Compound	Symmetry	Case	Method	Remark	Result	expt.
Al$_{3}$CuNiRu	P3m1, no. 156	point defect Ni$_\text{Ru}^{0}$, 36 atoms per supercell	MN15-L	-	electronic DOS in a window of about ±0.4 eV centered on the Fermi energy 0.390 states/eV per atom	-
GaAlTeS	P3m1	Sb substituting for Te, 1 in 9	BEEF-vdW	-	substitution energy E$_{sub}$ 1.17 eV	-
Se$_{2}$Ta$_{2}$Te$_{4}$W	P3m1, no. 156	point defect V$_\text{Ta}^{0}$ (site 1 of 2), 36 atoms per supercell	r²SCAN+rVV10	-	mean outward NN displacement Δr around the defect 0.032 angstrom; largest atomic shift in the host crystal 0.146 angstrom	-
LuF3	Pm-3m	neutral Cu interstitial, 32-atom cell	PBEsol	-	theoretical HOMO-LUMO gap 0.611 eV	-
BrClP$_{2}$Sr$_{4}$	P2/m, no. 10	point defect K$_\text{Sr}$ (next to 1 Br, 2 Cl and 3 P), 1-in-16 replacement	r²SCAN+D3(BJ)-ATM	-	theoretical largest spacing between adjacent energy levels near the Fermi level 1.426 eV; theoretical HOMO-LUMO gap 0.076 eV	-
ZrFeCo2	C2/m	neutral Zr vacancy (20-fold site), 36-atom cell	r2SCAN	-	electronic DOS in a window of about ±0.4 eV centered on the Fermi energy 0.827 states/eV per atom; near-E$_{F}$ spin polarization -42.18 %; cell spin magnetic moment 42.32 Bohr magnetons; max. atomic spin moment m$_{s}$ 2.903 Bohr magnetons	-
AlAs$_{2}$Ga$_{5}$Sb$_{4}$	Pm, no. 6	point defect V$_\text{Sb}^{0}$ (site 3 of 4), supercell size: 24 atoms, reference: pure elements	MS1	doubtful: it includes the strain energy of another functional's geometry	E$_{form}$ 2.76 eV	-
Ti6IrGe2	P-62m	neutral Ti vacancy (13-fold site), 27-atom cell, from the pure elements	HSE06	doubtful: it includes the strain energy of another functional's geometry	E$_{form}$ 3.15 eV	-
MnNiGe	Pnma	(001) surface, 10.5 Å film	r2SCAN	-	electronic DOS in a window of about ±0.2 eV centered on the Fermi energy 0.621 states/eV per atom; near-E$_{F}$ spin polarization -27.05 %; max. atomic spin moment m$_{s}$ 4.073 Bohr magnetons	-
GeN$_{2}$Sc$_{3}$	P6$_{3}$/mmc, no. 194	-	r2SCAN	-	lattice constant a 3.221 angstrom; lattice parameter c 18.67 angstrom	-
Cu$_{3}$S$_{2}$Se$_{2}$V	Cmm2, no. 35	-	SCAN	doubtful: it includes the strain energy of another functional's geometry	mixing enthalpy with respect to P$\bar{4}$3m Cu$_{3}$VSe$_{4}$ and P$\bar{4}$3m Cu$_{3}$VS$_{4}$ -2.44 meV atom⁻¹	-
Zr4TiZn5	P4/mmm	(110) surface, 9.2 Å film	LDA	-	work function φ 4.24 eV	-
Co$_{3}$Ni$_{4}$V(100) surface	I4/mmm, no. 139	slab thickness = 3.4 Å	PBEsol	-	net magnetic moment μ 0.60 Bohr magnetons per atom	-
Ta4Al2CN	P-3m1	S substituting for N, 1 in 4	HSE06	-	electronic DOS in a window of about ±0.4 eV centered on the Fermi energy 0.300 states/eV per atom	-
Al2PBi	I-42d	C substituting for P, 1 in 8	PBEsol	-	substitution energy E$_{sub}$ 1.99 eV	-
BNi	Pnma, no. 62	-	BEEF-vdW	-	electronic DOS in a window of about ±0.2 eV centered on the Fermi energy 0.397 states/eV per atom	-
skippenite (Bi$_{2}$Se$_{2}$Te)	-	point defect Ru$_\text{Bi}$, 1-in-14 replacement	LDA	doubtful: the moment doesn't fit the electron count, so bands are partly filled on this k-mesh	cell spin magnetic moment 0.750 Bohr magnetons; max. atomic spin moment m$_{s}$ 0.391 Bohr magnetons	-
Ba$_{3}$CaNi	R$\bar{3}$m, no. 166	-	PBEsol	-	lattice constant a 8.553 angstrom; lattice parameter c 10.45 angstrom	-
CaPb2Te3	Immm	(010) surface, 16.0 Å film	r2SCAN	-	electron affinity χ 3.29 eV	-
Sc4Pd4SnPb	P4/m	-	LAK	-	electronic DOS in a window of about ±0.4 eV centered on the Fermi energy 0.462 states/eV per atom	-
kyanite (Al$_{2}$O$_{5}$Si)	P$\bar{1}$, no. 2	point defect In$_\text{Al}$ (site 2 of 4), 1-in-8 replacement	optB86b-vdW	-	theoretical largest spacing between adjacent energy levels near the Fermi level 5.026 eV; theoretical HOMO-LUMO gap 5.026 eV	undoped Al2O5Si (kyanite, P-1): band gap = 9.4 eV (300 K, normal-incidence specular reflectance)
BeAg2SnSe4	I-42m	-	MS0	-	volume per atom 24.3 Å3/atom	-
Mg3IrCu	Cmcm	(110) surface, 8.6 Å film	r²SCAN+SOC	doubtful: it includes the strain energy of another functional's geometry	specific surface energy 1.25 J/m^2	-
CuTa$_{2}$W	-	film with its surfaces parallel to the (110) planes, ~9 Å thick, outermost Cu replaced by Pt	HSE06	-	work function φ 5.00 eV	-
CCs$_{6}$P$_{5}$Pt$_{3}$	P1, no. 1	short dopant–dopant distance	B3LYP	doubtful: it includes the strain energy of another functional's geometry	energy of the pair relative to the two isolated defects -2.629 eV	-
NiRuY$_{2}$(110) surface	Fm$\bar{3}$m, no. 225	slab thickness = 9.5 Å	HSE06	doubtful	electronic DOS in a window of about ±0.2 eV centered on the Fermi energy 0.564 states/eV per atom	-
CaMgIn	Pnma	-	AM05	doubtful: it includes the strain energy of another functional's geometry	formation energy -0.33 eV/atom	-
AlCo$_{2}$Ta	Fm$\bar{3}$m, no. 225	-	PBEsol+DMFT	-	long-time d-shell moment in the paramagnet (maximum over sites) 0.485 Bohr magnetons; max. instantaneous d moment 1.449 Bohr magnetons; quasiparticle mass enhancement 1.861	-
AlCu$_{2}$Mn Heusler alloy	Fm$\bar{3}$m, no. 225	point defect Si$_\text{Al}$, Si doping level: 25%	PBEsol+SOC	doubtful: the k-mesh, or the interpolation on it, may be too coarse	electronic DOS in a window of about ±0.4 eV centered on the Fermi energy 0.380 states/eV per atom	-
B2 RuAl	Pm-3m	Lu substituting for Ru, 1 in 16	r2SCAN	-	electronic DOS in a window of about ±0.4 eV centered on the Fermi energy 0.709 states/eV per atom	-
B$_{2}$CaPt$_{6}$	P6/mmm, no. 191	-	PBEsol	-	compression modulus 187 GPa	-
Rb2NaMnO4	P21/m	(010) surface, 8.9 Å film	HSE06	-	net magnetic moment μ 0.25 Bohr magnetons per atom	-